Calculated properties

At the DFT-LDA level, hexagonal In2IrMg4Ni [P-6m2] shows an atomic volume of 18 Å³ per atom.